According to r2SCAN+rVV10, TaB2(10-12) on MgTe2(100) (remark: this method failed a lab check: work of separation) has a work of separation of 1.78 J/m².
At the r2SCAN with HSE06 band edges level, the α-FeSi2/Si(100) metal-semiconductor junction, with segregated Li (remark: this method failed its lab check) shows an electron barrier of 0.63 eV and a hole barrier of 0.49 eV.
According to r2SCAN+rVV10, La2Si2O7(011) on CaNb2O6(110) has a work of separation of 1.25 J/m², a shortest distance across of 1.99 Å and an interface dipole of -2.01 eV.
At the r2SCAN+rVV10 level, CaF2(110) on ZrN(100) (remark: carriers leaked into the film; this method missed its lab check) shows a static permittivity of the film along the normal of 6.96.
According to r2SCAN+rVV10, CaGeN2(110) on GeF2(100) has a work of separation of 1.22 J/m², a shortest distance across of 1.80 Å and an interface dipole of -0.16 eV.
At the r2SCAN meta-GGA level, Cu2As on GaAs(001) shows an interface energy of 0.40 J/m².
At the r2SCAN meta-GGA level, the HfSi/Si(100) metal-semiconductor junction, with segregated Er shows an interface energy of 1.26 J/m².
According to r2SCAN with HSE06 band edges, the Pd3B/Si(110) metal-semiconductor junction (remark: this method failed its lab check) has an electron barrier of 0.59 eV and a hole barrier of 0.53 eV.
According to r2SCAN+rVV10 with HSE06 band edges, CaIn2P2(10-12) with a CaAg(010) overlayer (remark: this method failed a lab check: a barrier's change between two metals on one substrate) has an electron barrier of 1.11 eV and a hole barrier of 0.03 eV.
At the r2SCAN with HSE06 band edges level, the Cu/Si(110) metal-semiconductor junction shows an electron barrier of 0.44 eV and a hole barrier of 0.68 eV. Experimentally, Cu on Si has a Schottky barrier for electrons of 0.6 eV (n-type) and a Schottky barrier for holes of 0.46 eV ((111) face, p-type, substrate heated during deposition, I-V).
According to r2SCAN with HSE06 band edges, the ErS/c-BN(110) metal-semiconductor junction (remark: this method failed its lab check; 4f levels left out) has an electron barrier of 2.14 eV and a hole barrier of 3.64 eV.
According to r2SCAN+rVV10 with HSE06 band edges, R-3c Ga2O3(01-12) on Cmcm MgTi2O5(110) has a valence offset (film less substrate) of 0.15 eV and a conduction offset (film less substrate) of 0.34 eV.